First-principles data

HgScBr3 (space group R-3) was studied in r2SCAN+rVV10, where its shortest Sc–Br distance equals 2.64 Å and its shortest Hg–Br distance equals 3.74 Å.
Within r2SCAN, V2Ni9As (space group P4/mmm) is found to have a shortest V–Ni distance of 2.45 Å, a distance between nearest nickel atoms of 2.48 Å and a shortest Ni–As distance of 2.49 Å.
FrTiBr3 (space group C2/m) was studied in r2SCAN+U+rVV10, where its shortest Ti–Br distance equals 2.70 Å and its shortest Fr–Br distance equals 3.82 Å.
AgScO2 (space group P6_3/mmc) was studied in r2SCAN, where its shortest Ag–O distance equals 2.08 Å and its shortest Sc–O distance equals 2.11 Å.
Y3ScSe6 (space group R-3) was studied in r2SCAN+rVV10, where its shortest Sc–Se distance equals 2.66 Å and its shortest Y–Se distance equals 2.80 Å.
Within r2SCAN, InTaO4 (space group I4_1md) is found to have a shortest Ta–O distance of 1.92 Å and a shortest In–O distance of 2.08 Å.
TiMn3Rh4 (space group P4/mmm) was studied in r2SCAN, where its shortest Ti–Rh distance equals 2.61 Å and its shortest Mn–Rh distance equals 2.62 Å.
Within r2SCAN+rVV10, Ag7SbTe6 (space group R3) is found to have a shortest Ag–Te distance of 2.79 Å, a distance between nearest silver atoms of 2.82 Å and a shortest Sb–Te distance of 3.04 Å.
Within r2SCAN+rVV10, Tm2YbSe4 (space group Pnma) is found to have a shortest Tm–Se distance of 2.78 Å and a shortest Yb–Se distance of 2.93 Å.
Within r2SCAN, Y6Al2CO (space group Fm-3m) is found to have a shortest Y–C distance of 2.39 Å, a shortest Y–O distance of 2.41 Å and a shortest Y–Al distance of 3.39 Å.
Within r2SCAN+rVV10, Rb2PaSnTe4 (space group P2/m) is found to have a shortest Pa–Te distance of 3.06 Å, a shortest Sn–Te distance of 3.18 Å and a shortest Rb–Te distance of 3.59 Å.
Within r2SCAN, Ta5Mo3 (space group P4/mmm) is found to have a shortest Ta–Mo distance of 2.76 Å.
CsRb2At3 (space group P-3m1) was studied in r2SCAN+rVV10, where its shortest Rb–At distance equals 3.74 Å and its shortest Cs–At distance equals 3.90 Å.
NaPmPt4 (space group F-43m) was studied in r2SCAN, where its distance between nearest platinum atoms equals 2.68 Å, its shortest Na–Pt distance equals 3.16 Å and its shortest Pm–Pt distance equals 3.16 Å.
Within r2SCAN, Li4ZnF7 (space group Cm) is found to have a shortest Li–F distance of 1.80 Å and a shortest Zn–F distance of 1.86 Å.
Within r2SCAN, Sc3Co2RuSn3 (space group P-62m) is found to have a shortest Co–Sn distance of 2.67 Å, a shortest Ru–Sn distance of 2.72 Å and a shortest Sc–Co distance of 2.86 Å.
Sr11In3Ga4 (space group Fm-3m) was studied in r2SCAN, where its distance between nearest gallium atoms equals 2.72 Å, its shortest Sr–Ga distance equals 3.35 Å, its shortest Sr–In distance equals 3.52 Å and its distance between nearest strontium atoms equals 3.97 Å.
La2Ir3AuSb4 (space group P-4m2) was studied in r2SCAN, where its shortest Ir–Sb distance equals 2.59 Å, its shortest Au–Sb distance equals 2.72 Å and its shortest La–Ir distance equals 3.47 Å.
Within r2SCAN, AuSiAs (space group C2) is found to have a distance between nearest silicon atoms of 2.37 Å, a shortest Si–As distance of 2.39 Å and a shortest Au–Si distance of 2.40 Å.
La2YP2 (space group P4/mbm) was studied in r2SCAN+rVV10, where its shortest La–P distance equals 2.95 Å and its shortest Y–P distance equals 2.95 Å.
Zn2MnV3O8 (space group C2/m) was studied in r2SCAN+U, where its shortest Mn–O distance equals 1.95 Å, its shortest Zn–O distance equals 1.96 Å and its shortest V–O distance equals 1.97 Å.
Ag2Ge3Te4 (space group C2/m) was studied in r2SCAN+rVV10, where its shortest Ge–Te distance equals 2.75 Å, its distance between nearest silver atoms equals 2.78 Å and its shortest Ag–Te distance equals 2.82 Å.
Within r2SCAN, Rb4CdU3O12 (space group Im-3m) is found to have a shortest U–O distance of 1.96 Å, a shortest Cd–O distance of 2.36 Å and a shortest Rb–O distance of 3.06 Å.
Within r2SCAN, Pd3Bi (space group Pmmn) is found to have a distance between nearest palladium atoms of 2.86 Å and a shortest Pd–Bi distance of 2.87 Å.